DFT results

| crystal | symmetry | case | theory | remark | magnetic moment [μB/atom] | experimental value |
|---|---|---|---|---|---|---|
| A15 V3Ga | Pm-3n | on the lattice of V3Al | WC | doubtful | 0.00 | - |
| Fe2CoIr6 | P-31m, #162 | +1.5% biaxial strain in the (0001) plane | DFT-r2SCAN | - | 0.90 | - |
| RhCo2Al3 | P4/mmm | - | DFT-PBEsol | - | 0.03 | - |
| V3GaO8 | Cm, #8 | - | DFT-HSE06 | - | 0.17 | - |
| triiron aluminide | Fm-3m, #225 | +2% biaxial strain in the (001) plane | DFT-r2SCAN | - | 1.84 | unstrained Fe3Al (Fm-3m): saturation moment per atom 1.3 μB |
| Ti4CrC4 | I4/m, #87 | - | DFT-HSE06 | - | 0.34 | - |
| MnCoNi4 | Pmm2, #25 | - | PBEsol+SOC | - | 1.22 | - |
| CoIn | Pm-3m | - | WC | - | 0.19 | - |
| FePt2Ni | P4/mmm, #123 | -0.75% uniaxial strain along [001] | rev-vdW-DF2 | - | 1.16 | - |
| FeRh3Al2 | P4/mmm | +1.5% uniaxial strain along [100] | DFT-PBEsol | - | 0.68 | - |
| K2FeGeTe4 | I-42m, #121 | -1% uniaxial strain along [001] | DFT-PBEsol | - | 0.50 | - |
| BaCu3O4 | Cmmm, #65 | +1.5% uniaxial strain along [001] | sX-LDA | doubtful | 0.12 | - |
| RhNi2Ag3 | P4/mmm, #123 | on the lattice of RhNi2Zn3 | DFT (LDA) | - | 0.12 | - |
| CoBi2O6 | P-31m, #162 | +0.8% uniaxial strain along [0001] | DFT-HSE06 | - | 0.33 | - |
| ZrCoCuZn | F-43m, #216 | - | MS-B86bl | - | 0.42 | - |
| Pt4Ni | I4/m, #87 | - | DFT-r2SCAN | - | 0.50 | - |
| PdNi2Al | P4/mmm, #123 | at 7.5 GPa | LDA (VWN) | - | 0.10 | - |
| PdPtNi2 | P4/mmm, #123 | - | r2SCAN+SOC | - | 0.61 | - |
| MnZn3Te4 | P-42m, #111 | +1.6% biaxial strain in the (110) plane | PBEsol+SOC | - | 0.00 | - |
| InNiF6 | R-3, #148 | +3% uniaxial strain along [0001], other dimensions held | r2SCAN+rVV10 | - | 0.38 | - |
| GdIr2Ga2 | I4/mmm, #139 | - | DFT-HSE06 | - | 1.44 | - |
| Fe9ZnCd2 | Cmmm, #65 | - | DFT-r2SCAN | - | 1.99 | - |
| GdOH | P4/nmm, #129 | - | LDA+U | - | 2.33 | - |
| VFeSb | P63/mmc | +1.5% uniaxial strain along [1-100] | MS-PBEl | doubtful | 0.51 | - |
| MnNi3Ga2 | P-3m1, #164 | -1.5% biaxial strain in the (0001) plane | HSEsol | - | 0.83 | - |
| SnVS3Se | P3m1, #156 | on the lattice of SnTaS3Se | DFT-HSE06 | - | 0.17 | - |
| CoPtF6 | R-3, #148 | -1.6% biaxial strain in the (10-10) plane | PBEsol+SOC | - | 0.37 | - |
| Fe2Co | Fd-3m, #227 | on the lattice of Fe2Pd | DFT-r2SCAN | - | 2.45 | - |
| FeAs2O | Pmc21 | - | SOGGA | - | 0.00 | - |
| RuNiGe | P4/nmm, #129 | - | DFT-PBEsol | - | 0.21 | - |
| B19 TiAu | - | -1% biaxial strain in the (100) plane | DFT (LDA) | - | 0.06 | - |
| Ba2LaRuO6 | R-3, #148 | +1% uniaxial strain along [0001] | TASK | not the ground state | 0.30 | - |